Computed values

## CoPd2In2 in P3m1, No. 156
optPBE-vdW results
density of states within about 0.2 eV of the Fermi level: 0.930 states/eV per atom
spin polarisation near the Fermi level: -48.19 %
largest spin moment on one atom: 1.255 μB

## La2GaSi2Ge in P-6m2, No. 187
vdW-DF2 results
density of states within about 0.2 eV of the Fermi level: 0.636 states/eV per atom

## Ti2PdAg in P4/mmm, No. 123
r2SCAN+SOC results
remark: doubtful
density of states within about 0.2 eV of the Fermi level: 1.192 states/eV per atom

## HfZrS3Te in Cm, -0.75% biaxial strain in the (100) plane
vdW-DF-C09 results
density of states within about 0.2 eV of the Fermi level: 0.118 states/eV per atom

## HfVInC in P-3m1, No. 164
MS-PBEl results
density of states within about 0.2 eV of the Fermi level: 0.538 states/eV per atom

## OsO2 in P42/mnm, No. 136, shear strain of +1.8% between the [110] and [001] directions
hybrid DFT (HSE06) results
density of states within about 0.2 eV of the Fermi level: 0.183 states/eV per atom

## V6PtIn in Pm-3
MS-PBEl results
remark: doubtful: the average over energy may be far from the value at the Fermi level itself, and can even change the other way
density of states within about 0.2 eV of the Fermi level: 1.209 states/eV per atom

## LaLi4Ag2 in I4/mmm, No. 139, same cell size and shape as LaPd4Ag2
HSEsol+SOC results
density of states within about 0.2 eV of the Fermi level: 0.482 states/eV per atom

## CaCu2Zn2 in I4/mmm, No. 139
LDA (VWN) results
density of states within about 0.2 eV of the Fermi level: 0.439 states/eV per atom

## Hg4S3Se in I4/mmm
DFT (PBEsol) results
density of states within about 0.2 eV of the Fermi level: 0.467 states/eV per atom
shear modulus (Hill average): 21.72 GPa
Young's modulus (Hill average): 59.71 GPa
elastic constant C11: 102.5 GPa
elastic constant C12: 67.29 GPa
elastic constant C13: 65.01 GPa

## Mg4Pd3In in P4/mmm, No. 123, same cell size and shape as Mg4Ag3In
hybrid DFT (HSE06) results
density of states within about 0.2 eV of the Fermi level: 0.302 states/eV per atom

## MgMnPt4Au2N2 in I4/mmm, on the lattice of MgMnNi4Au2N2
hybrid DFT (HSE06) results
density of states within about 0.2 eV of the Fermi level: 0.265 states/eV per atom
spin polarisation near the Fermi level: -9.40 %
largest spin moment on one atom: 3.340 μB

## B19 MoRh in Pmma
DFT (PBEsol) results
density of states within about 0.2 eV of the Fermi level: 0.764 states/eV per atom
mean Fermi velocity: 5.105 10⁵ m/s
shear modulus (Hill average): 151.1 GPa
Young's modulus (Hill average): 387.3 GPa
Poisson's ratio (Hill average): 0.282
longitudinal speed of sound in a polycrystal: 6.554 km/s

## TaNb2Cr2Mo in Cmmm, No. 65, (010) biaxial strain, ε = -1.2%
TM results
density of states within about 0.2 eV of the Fermi level: 0.776 states/eV per atom
energy relative to the unstrained cell: 5.352 meV/atom
mean in-plane stress, positive in tension: -4.479 GPa

## CaTiCu2Ge in I-4m2, No. 119, same cell size and shape as CaTiIr2Ge
optPBE-vdW results
density of states within about 0.2 eV of the Fermi level: 0.612 states/eV per atom

## LaSr4 in R-3m, No. 166
DFT (PBEsol) results
density of states within about 0.2 eV of the Fermi level: 1.283 states/eV per atom
shear modulus (Hill average): 9.73 GPa
Young's modulus (Hill average): 24.20 GPa
elastic constant C11: 34.25 GPa
elastic constant C12: 8.75 GPa
elastic constant C13: 4.11 GPa

## ZrTiCuIn in P4mm, No. 99
rSCAN results
density of states within about 0.2 eV of the Fermi level: 0.781 states/eV per atom

## InGa2BSb4 in Pm, No. 6
DFT (r2SCAN) results
density of states within about 0.2 eV of the Fermi level: 0.040 states/eV per atom

## BaSrPtGa in R3m, No. 160, 2 GPa
DFT-LDA results
density of states within about 0.2 eV of the Fermi level: 0.910 states/eV per atom
mean Fermi velocity: 3.014 10⁵ m/s

## ZrPt2Ag in I4/mmm
LDA (VWN) results
density of states within about 0.2 eV of the Fermi level: 0.368 states/eV per atom
mean Fermi velocity: 5.618 10⁵ m/s

## TiPtHg in P4/nmm, No. 129
LDA (VWN) results
density of states within about 0.2 eV of the Fermi level: 0.936 states/eV per atom

## MgRhSb in F-43m, No. 216
DFT (PBEsol) results
density of states within about 0.2 eV of the Fermi level: 0.575 states/eV per atom
mean Fermi velocity: 7.276 10⁵ m/s
shear modulus (Hill average): 34.83 GPa
Young's modulus (Hill average): 94.24 GPa
elastic constant C11: 152.8 GPa
elastic constant C12: 83.85 GPa

## BaLaAl2Ge2 in P-3m1, No. 164
DFT (r2SCAN) results
density of states within about 0.2 eV of the Fermi level: 0.401 states/eV per atom
Drude plasma energy (mean over directions): 3.124 eV
Drude plasma energy (in the basal plane): 3.419 eV
Drude plasma energy (along c): 2.429 eV
resistivity times mean free path, ρλ (mean over directions): 26.44 10⁻¹⁶ Ω m²
resistivity times mean free path, ρλ (in the basal plane): 22.10 10⁻¹⁶ Ω m²

## CoPdCu2N in P4/mmm, No. 123, (001) biaxial strain, ε = -3%
SCAN+rVV10 results
remark: doubtful
density of states within about 0.2 eV of the Fermi level: 0.640 states/eV per atom
energy relative to the unstrained cell: 26.06 meV/atom

## Mg2Co3Ga in R-3m, No. 166
DFT (r2SCAN) results
density of states within about 0.2 eV of the Fermi level: 0.332 states/eV per atom
spin polarisation near the Fermi level: -23.30 %
largest spin moment on one atom: 1.604 μB

## L21 TaNi2Ga
DFT (r2SCAN) results
density of states within about 0.2 eV of the Fermi level: 0.513 states/eV per atom
mean Fermi velocity: 3.910 10⁵ m/s
Drude plasma energy (mean over directions): 4.187 eV
resistivity times mean free path, ρλ (mean over directions): 12.35 10⁻¹⁶ Ω m²

## BaMg2AgSi in I4mm, No. 107
DFT (r2SCAN) results
density of states within about 0.2 eV of the Fermi level: 0.414 states/eV per atom
Drude plasma energy (mean over directions): 3.900 eV
Drude plasma energy (in the basal plane): 3.693 eV
Drude plasma energy (along c): 4.283 eV
resistivity times mean free path, ρλ (mean over directions): 19.91 10⁻¹⁶ Ω m²
resistivity times mean free path, ρλ (in the basal plane): 20.21 10⁻¹⁶ Ω m²

## Y2AgSi in Fm-3m, No. 225
DFT-LDA results
density of states within about 0.2 eV of the Fermi level: 0.849 states/eV per atom
mean Fermi velocity: 2.594 10⁵ m/s

## NiCu2 in I4/mmm, No. 139
LDA (VWN) results
density of states within about 0.2 eV of the Fermi level: 0.671 states/eV per atom
mean Fermi velocity: 4.403 10⁵ m/s

## ZrTi2S3Se3 in P3m1, No. 156
rVV10 results
density of states within about 0.2 eV of the Fermi level: 0.271 states/eV per atom
shear modulus (Hill average): 23.56 GPa
Young's modulus (Hill average): 58.59 GPa
elastic constant C11: 111.7 GPa
elastic constant C12: 24.87 GPa
elastic constant C13: 14.48 GPa

## PdNi2Al3 in P4/mmm, No. 123
rev-vdW-DF2 results
density of states within about 0.2 eV of the Fermi level: 0.389 states/eV per atom

## In2Bi2S5 in P-3m1, No. 164
SCAN+rVV10 results
density of states within about 0.2 eV of the Fermi level: 0.221 states/eV per atom